Simulation summary

Q: What does r2SCAN+rVV10 give for Ag(C6H4N2)2(NO3) [C2, no. 5]?
A: The hole mass parallel to the c-axis is 2.4 m₀ and the b-axis hole mass m_h,b is 5.8 m₀.

Task: estimate the r2SCAN result for HfNbO4 [I4_1md, no. 109].
Answer: m_h (∥ ab) 2.1 m₀ and hole mass parallel to the c-axis 36 m₀

Q: What does r2SCAN give for KErO2 [R-3m, no. 166]?
A: The m_h (∥ ab) is 1.4 m₀ and the hole mass parallel to the c-axis is 7.3 m₀.

Task: estimate the r2SCAN+rVV10 result for C12H10N2O7S2Zn2 [P-1].
Answer: hole effective mass at 25° from the a* axis 9.3 m₀ and m*_h (9° off [11−1]) 14 m₀

Task: estimate the r2SCAN result for KCuPO4 [Cmce].
Answer: a-axis hole mass m_h,a 3.0 m₀ and b-axis hole mass m_h,b 7.8 m₀

Task: estimate the r2SCAN result for RbNa5Be8O11 [P-1, no. 2].
Answer: hole effective mass m_h* at 9° from [100] 8.4 m₀, hole effective mass at 16 degrees from the crystallographic c direction 16 m₀ and effective hole mass at 18 degrees from the direction perpendicular to the a–c plane 23 m₀

Task: estimate the r2SCAN result for ZnMnSeS [R3m, no. 160].
Answer: m_h (∥ ab) 0.62 m₀ and hole mass parallel to the c-axis 5.4 m₀

Q: What does r2SCAN+rVV10 give for C10H14 [P21/c]?
A: The hole mass parallel to the c-axis is 1.6 m₀, the b-axis hole mass m_h,b is 2.8 m₀ and the m_h* normal to the bc plane is 8.8 m₀.

Task: estimate the r2SCAN+rVV10 result for Cs6AuH2Br3 [C2/m].
Answer: b-axis hole mass m_h,b 9.7 m₀ and hole mass parallel to the c-axis 34 m₀

Q: What does r2SCAN give for K2PbBe2F8 [R-3m, no. 166]?
A: The m_h (∥ ab) is 4.5 m₀ and the hole mass parallel to the c-axis is 8.6 m₀.

Q: What does r2SCAN+U give for Y2AlCrO6 [P2_1/c, no. 14]?
A: The m*_h (10° off [10−1]) is 3.9 m₀, the b-axis hole mass m_h,b is 7.3 m₀ and the m*_h (25° off [101]) is 8.1 m₀.

Task: estimate the r2SCAN+rVV10 result for Cs4ScPu3S8 [R-3m, no. 166].
Answer: m_h (∥ ab) 36 m₀

Q: What does r2SCAN+rVV10 give for C7H7BrN2S [P-1]?
A: The m*_h (5° off [101]) is 3.4 m₀, the m*_h (21° off [1−1−1]) is 9.4 m₀ and the m*_h (8° off [110]) is 16 m₀.

Task: estimate the r2SCAN result for Pu3PN3 [R-3].
Answer: m_h (∥ ab) 4.9 m₀ and hole mass parallel to the c-axis 3.9 m₀

Q: What does r2SCAN+rVV10 give for ErBr3 [C2/m, no. 12]?
A: The hole effective mass at 4° from the c* axis is 0.76 m₀, the hole effective mass m_h* at 4° from [100] is 3.1 m₀ and the b-axis hole mass m_h,b is 6.8 m₀.

Q: What does r2SCAN give for GdYCF2 [P3m1, no. 156]?
A: The m_h (∥ ab) is 2.2 m₀ and the hole mass parallel to the c-axis is 19 m₀.

Task: estimate the r2SCAN result for Zn2GaPN4 [I-4].
Answer: m_h (∥ ab) 1.0 m₀ and hole mass parallel to the c-axis 1.4 m₀

Task: estimate the r2SCAN+rVV10 result for K2AuCl4 [P4/mmm, no. 123].
Answer: m_h (∥ ab) 3.1 m₀

Task: estimate the r2SCAN result for Na2MgP2O7 [R32].
Answer: m_h (∥ ab) 3.4 m₀ and hole mass parallel to the c-axis 3.4 m₀

Q: What does r2SCAN+rVV10 give for Rb2Ba3US6 [C2/m, no. 12]?
A: The hole mass parallel to the c-axis is 7.0 m₀.

Task: estimate the r2SCAN+U+rVV10 result for C12H24Ca2N6NiO24 [P-1].
Answer: hole effective mass m_h* at 3° from [100] 16 m₀

Task: estimate the r2SCAN+U result for Na2WF7 [C2/c, no. 15].
Answer: b-axis hole mass m_h,b 46 m₀

Task: estimate the r2SCAN+rVV10 result for C7H8MnN4O3 [P-1].
Answer: m*_h (10° off [1−10]) 4.6 m₀, hole effective mass at 9 degrees from the crystallographic c direction 7.2 m₀ and m*_h (19° off [11−1]) 18 m₀

Task: estimate the r2SCAN result for Ta2Pd3Se8 [Pbam, no. 55].
Answer: b-axis hole mass m_h,b 1.3 m₀, a-axis hole mass m_h,a 1.7 m₀ and hole mass parallel to the c-axis 1.9 m₀